compound & space group & system & theory & remark & result \\
\hline
Zr_i in amorphous TiB$_2$ & - & largest interstitial voids as initial sites, relaxed, arithmetic mean over sites & PBEsol on r2SCAN geometries & the same calculation in r2SCAN missed its lab check; a learned potential made the glass; single hops understate the barrier to diffusion & activation energy of the lowest-barrier elementary jump 3.37 eV \\
SiC & F$\bar{4}$3m, cubic & fluorine on the carbon sublattice at the C-core Lomer dislocation, Burgers vector 1/2⟨110⟩, line along ⟨110⟩, glide plane (001), core structure: 5/7 ring, one defect per 12.3 Å of line & HSE06 on r2SCAN geometries & not checked against measurements; the crystal between the cell's cores is strongly sheared & thermodynamically stable defect charge state at the core, midgap Fermi level 1 e; equilibrium charge state q in the bulk for E$_F$ = E$_{VBM}$ + E$_g$/2 2 e; +3/+1 charge-state transition energy at the dislocation core, referenced to the bulk valence band edge 0.52 eV; +1/0 charge-state transition energy at the dislocation core, referenced to the bulk valence band edge 1.75 eV; ε(+3/+2) − E$_{VBM}$ in the bulk 1.09 eV; ε(+2/+1) − E$_{VBM}$ in the bulk 1.24 eV \\
regular As-As bond with an added O atom near the Al$_2$O$_3$/As-terminated GaAs(001) interface & - & 1.0 Å into the GaAs from its upper (001) interface with Al$_2$O$_3$, arsenic-terminated (interface 1) & HSE06 & one site in one model; a metastable level; the passivant doesn't stay bonded at the defect; the defect moves or rebonds away from this site; includes a wider rearrangement of the stack; this method missed its lab check & +2/+1 trap level above the GaAs valence band edge 0.42 eV; 0/-1 trap level above the GaAs valence band edge 1.20 eV; -1/-2 trap level above the GaAs valence band edge 0.11 eV \\
a-HfO$_2$-coated a-InGaZn$_4$O$_7$ & - & added F atom (bonded to 3 Hf at 2.17 to 2.37 Å; 1.8 Å into the amorphous HfO2 from the interface) at an O vacancy with added F (charge +1; 1.8 Å into the amorphous HfO2 from the interface) in a stack & PBEsol ΔSCF on HSE06 geometries & atoms' shifts narrowly missed their lab check; one small model of the interface & core-level F 1s binding energy (on a scale that puts the mean O 1s line of the amorphous HfO2 at 531 eV, calibrated to one measured line of each element) 686.67 eV \\
α-cristobalite SiO$_2$(101) with a single-silanol density of 4.9 nm⁻² & - & band of the Hf-O stretch of OH bonded to Hf and Zr (one mode per cell) at the reacting site after the step Zr-O-H* + HfCl4 → Zr-O-HfCl3* + HCl (earlier: ZrCl4 binds at O-H and loses Cl as HCl, then H2O replaces the grafted group's Cl with OH, releasing HCl (three times)), lateral cell size 1.6 nm² & rev-vdW-DF2 & not checked against measurements; the product may have lower forms; less sure, as it couples to atoms that were held & per-cell infrared absorption intensity for light polarized normal to the surface 4.0 km/mol \\
H interstitial near the o-Hf$_{0.5}$Zr$_{0.5}$O$_2$(100)/a-Al$_2$O$_3$ interface & - & 2.1 Å from interface 2 in a-Al$_2$O$_3$, bonded to 1 O for q = +1 and to 1 Al for q = -1 & r²SCAN & one site in one model; one charge is only metastable; the same calculation in HSE06 missed its lab check & trap energy above the o-Hf$_{0.5}$Zr$_{0.5}$O$_2$ valence band maximum, +1/0 transition 4.77 eV \\
Al$_4$Sb$_3$As & P$\bar{4}$3m, cubic & O interstitial, alloy with an ordered atomic arrangement & DD-RSH-CAM & - & r$_{min}$(O–Al), charge state q = +1 1.79 Å; r$_{min}$(O–Al), charge state q = 0 1.76 Å; r$_{min}$(O–Al), charge state q = -2 1.83 Å \\
Al(CH$_3$)$_2$Cl(ad) → Al(CH$_3$)$_2$(ad) + Cl(ad) on Al/Ir-terminated IrAl(110) precovered with 9.8 × 10¹⁴ F atoms/cm² & - & simulation cell of 1.02 nm² in the surface plane & harmonic transition-state theory on r2SCAN+rVV10//rev-vdW-DF2 & the same calculation in rev-vdW-DF2 missed its lab check on clean surfaces' barriers; the layer has a lower arrangement that the search missed; the saddle has no imaginary mode on a rigid slab; the surface itself rearranges; the layer rearranges into a higher form than its reference, and a lower one may exist; the search may have missed a lower arrangement of the layer; may include a further rebuilding of the surface; may be too fast, as any rise to the separated fragments isn't counted & log10 of the reactive sticking coefficient at 300 °C, neglecting site blocking by the layer 0.0 \\